With r²SCAN+rVV10//rev-vdW-DF2, we obtain for NH2 overlayer on IrAl(110) with both Al and Ir exposed (1.02 nm² cell) (remark: not checked against measurements) a mean reaction energy per adsorbate for forming the adlayer from NH3(g) and H2(g), at 1.0 nm⁻² of -0.60 eV, a mean reaction energy per adsorbate for forming the adlayer from NH3(g) and H2(g), at 3.9 nm⁻² of -0.63 eV, a mean reaction energy per adsorbate for forming the adlayer from NH3(g) and H2(g), at 5.9 nm⁻² of -0.58 eV, a mean reaction energy per adsorbate for forming the adlayer from NH3(g) and H2(g), at 7.8 nm⁻² of -0.57 eV and a mean reaction energy per adsorbate for forming the adlayer from NH3(g) and H2(g), at 8.8 nm⁻² of -0.40 eV.

With DD-r²SCAN, we obtain for interstitial Mo in 4H-silicon carbide (net spin 2 μB at charge +2 and 1 μB at charge +1) (remark: the spin is unsure; such values missed their lab check) a vertical transition energy for radiative electron capture, initial charge state +2 of 2.18 eV, a vertical optical ionization energy, electron to the conduction band, initial charge state +1 of 2.79 eV, a classical (Franck-Condon) emission energy for radiative hole capture at charge +1 of 0.71 eV and a vertical optical ionization energy, hole to the valence band, initial charge state +2 of 1.32 eV.

With r²SCAN, we obtain for polar orthorhombic (Pca21) ZrO2 with Ni on 9.38% of the cation sites and compensating vacancies on 4.69% of the O sites (stress-free, one quasi-random Zr29Ni3O61 cell, uniform polarization reversal through the tetragonal structure) (remark: not checked against measurements) an energy of the polarization-reversed state with respect to the starting state, for a fixed dopant arrangement of 12.8 meV per formula unit and a spontaneous polarization Ps (half the switched charge along c) of 38.6 μC/cm2.

With RPBE on rescaled rev-vdW-DF2 geometries, we obtain for Ti in place of one Ni atom 3.4 Å below the ferromagnetic Ni(100) surface (remark: the same calculation in rev-vdW-DF2 missed its lab check on pure metals) an energy to replace one nickel atom with titanium, using solid titanium and ferromagnetic solid nickel as reservoirs of -1.40 eV and a segregation energy E_seg with respect to the same type of site at a depth of 5.2 Å (negative if this site is favoured) of 0.02 eV.